Calculations on KNaHfF6 (P-31c, no. 163) with DFT (r2SCAN) yield a mean Bader basin volume (K) of 20.9 Å³, a mean Bader basin volume (Na) of 8.2 Å³, a mean Bader basin volume (Hf) of 9.8 Å³ and a mean Bader basin volume (F) of 18.5 Å³. With DFT (r2SCAN), we obtain for CrNiRh (Imm2, no. 44) a mean Bader basin volume (Cr) of 10.0 Å³, a mean Bader basin volume (Ni) of 11.6 Å³ and a mean Bader basin volume (Rh) of 15.6 Å³. With r2SCAN+rVV10, we obtain for C7H4CoO2S (C2/c, no. 15) a mean Bader basin volume (Co) of 10.8 Å³, a mean Bader basin volume (H) of 7.2 Å³, a mean Bader basin volume (C) of 10.2 Å³, a mean Bader basin volume (O) of 13.9 Å³ and a mean Bader basin volume (S) of 24.0 Å³. With DFT (r2SCAN), we obtain for Ag2PtO4 (C2/m) a mean Bader basin volume (Ag) of 16.9 Å³, a mean Bader basin volume (Pt) of 11.8 Å³ and a mean Bader basin volume (O) of 11.2 Å³. Calculations on Tl2PdCl4 (P4/mmm, no. 123) with r2SCAN+rVV10 yield a mean Bader basin volume (Tl) of 29.8 Å³, a mean Bader basin volume (Pd) of 21.0 Å³ and a mean Bader basin volume (Cl) of 28.4 Å³. Calculations on Y2Pd3Si5 (Ibam, no. 72) with DFT (r2SCAN) yield a mean Bader basin volume (Y) of 15.2 Å³, a mean Bader basin volume (Pd) of 20.0 Å³ and a mean Bader basin volume (Si) of 15.7 Å³. With DFT (r2SCAN), we obtain for ordered Ta1.5Nb1.5Sn (Pmm2, no. 25) a mean Bader basin volume (Ta) of 18.1 Å³, a mean Bader basin volume (Nb) of 17.0 Å³ and a mean Bader basin volume (Sn) of 21.7 Å³. With DFT (r2SCAN), we obtain for Ti4Ni15Cu (P4/mmm, no. 123) a mean Bader basin volume (Ti) of 8.8 Å³, a mean Bader basin volume (Ni) of 11.9 Å³ and a mean Bader basin volume (Cu) of 10.7 Å³. With DFT (r2SCAN), we obtain for K2Ru(NO)(NO2)2Cl3 (P21/m) a mean Bader basin volume (K) of 21.1 Å³, a mean Bader basin volume (Ru) of 12.2 Å³, a mean Bader basin volume (N) of 8.7 Å³, a mean Bader basin volume (Cl) of 32.7 Å³ and a mean Bader basin volume (O) of 16.2 Å³. Calculations on PtAgAu3 (C2/c, no. 15) with DFT (r2SCAN) yield a mean Bader basin volume (Pt) of 17.7 Å³, a mean Bader basin volume (Ag) of 14.7 Å³ and a mean Bader basin volume (Au) of 17.4 Å³. Calculations on Ca2PdAs2 (C2/m) with DFT (r2SCAN) yield a mean Bader basin volume (Ca) of 14.2 Å³, a mean Bader basin volume (Pd) of 24.6 Å³ and a mean Bader basin volume (As) of 29.4 Å³. With DFT (r2SCAN), we obtain for Zr3Rh4Ge2Si2 (Immm, no. 71) a mean Bader basin volume (Zr) of 13.8 Å³, a mean Bader basin volume (Rh) of 17.9 Å³, a mean Bader basin volume (Ge) of 19.3 Å³ and a mean Bader basin volume (Si) of 12.1 Å³. Calculations on Pd3Cu2Au3 (Pmmm) with DFT (r2SCAN) yield a mean Bader basin volume (Pd) of 15.3 Å³, a mean Bader basin volume (Cu) of 11.2 Å³ and a mean Bader basin volume (Au) of 17.5 Å³. Calculations on ScTiB4 (P6/mmm) with DFT (r2SCAN) yield a mean Bader basin volume (Sc) of 9.4 Å³, a mean Bader basin volume (Ti) of 8.4 Å³ and a mean Bader basin volume (B) of 9.4 Å³. Calculations on Yb3Ir3Ga8 (Immm, no. 71) with DFT (r2SCAN) yield a mean Bader basin volume (Yb) of 15.6 Å³, a mean Bader basin volume (Ir) of 21.6 Å³ and a mean Bader basin volume (Ga) of 17.2 Å³. Calculations on CaRuP (P4/nmm, no. 129) with DFT (r2SCAN) yield a mean Bader basin volume (Ca) of 14.8 Å³, a mean Bader basin volume (Ru) of 16.8 Å³ and a mean Bader basin volume (P) of 23.8 Å³.